First-principles data

Within PBEsol, a (0001)-oriented slab of Zn$_6$CuZr$_2$ (roughly 11 angstroms thick, using the ordered phase's crystallographic axes, outermost zinc atoms replaced by magnesium) is found to have a computed band gap of 0.00 eV.
Within r²SCAN, the Ga$_2$Zn$_2$SrBa$_2$(11-20) surface (space group R-3m) (9.0 Å thick layer) is found to have a surface energy of 0.63 J/m2.
Within r²SCAN, the TaCaN$_2$(10-10) surface (space group R-3m) (9.1 Å thick layer) is found to have a density of states within about 0.2 eV of the Fermi level of 0.414 states/eV per atom.
Ta$_6$S$_{11}$Br (space group P31m) (middle impurity pair) was studied in rVV10, where its density of states within about 0.4 eV of the Fermi level equals 0.552 states/eV per atom.
the GaCoZr$_4$(101) surface (space group P4/mcc) (6.2 Å thick layer) was studied in vdW-DF-C09, where its density of states within about 0.2 eV of the Fermi level equals 1.218 states/eV per atom.
Within r²SCAN, Hf2ZrNi4As4 (space group I-42m) is found to have an energy of formation of -0.79 eV/atom.
Within PBEsol, the (100) face of tetragonal CsAuBr₃ perovskite (15.3 Å thick) is found to have a surface energy of 0.14 J/m2.
Within rev-vdW-DF2, disilicon tritelluride (Si$_2$Te$_3$) (space group P-31m) is found to have a density of states within about 0.4 eV of the Fermi level of 0.308 states/eV per atom.
Within HSE06, Ga$_3$CuAs$_2$Se$_2$ (space group P-4m2) is found to have a computed widest gap near the Fermi level of 1.004 eV and a computed gap between filled and empty levels of 1.004 eV.
The $\mathrm{Ge_{As}}$ defect (site 1 of 4) in Al$_4$CdAs$_4$Se (space group R3m) (1 in every 16 substituted) was studied in PBEsol, where its substitution energy equals 1.71 eV.
Within PBEsol, LaIrAl2 (space group R3m) is found to have an elastic Debye temperature of 270.9 K.
Within r²SCAN+rVV10, the $\mathrm{v_{Zn}}^{0}$ defect (site 2 of 4) in Zn$_8$Sc$_3$Y (space group P3m1) (calculated in a cell of 36 atoms) is found to have a density of states within about 0.4 eV of the Fermi level of 0.720 states/eV per atom.
Within PBEsol, the (100) surface of NiAgCu5 (space group I4mm) (3.9 Å film) is found to have a net moment of 0.08 μB/atom.
The $\mathrm{Mo_{W}}$ defect in inverse trirutile V$_2$WO$_6$ (1 in every 4 substituted) was studied in r²SCAN, where its lattice constant a equals 4.626 Å, its lattice constant c equals 8.797 Å, its mean distance from the doped site to its 6 nearest neighbours equals 1.990 Å and its change in volume per atom equals -0.512 %.
Within HSE06, the $\mathrm{C_{B}}$ defect in Pt$_6$YB$_2$ (space group P-31m) (1 in every 6 substituted) is found to have a substitution energy of 2.57 eV.
the HgCd$_2$Mg$_2$Te$_5$(100) surface (space group Imm2) (4.6 Å thick layer) was studied in MS0, where its electron affinity equals 3.29 eV.